{"formula": "O-covered Ir(111) (0.25 ML, fcc sites, 2×2)", "case": "surface Ir atom (bonded to 9 Ir, and to N of the adsorbate; 1.1 Å below the adsorbate-free surface's top heavy atom) beside intact adsorbed NF3, surface concentration Γ = 0.98 nm⁻²", "xc": "PBEsol ΔSCF on r2SCAN+rVV10 geometries", "remark": "its lab check passed, but had no case like this; at best metastable, as a reacted form is lower", "E_B(Ir 4f7/2) (E_F = 0, calibrated to one experimental line) [eV]": 60.57, "XPS chemical shift of Ir 4f7/2 from the substrate component [eV]": -0.24}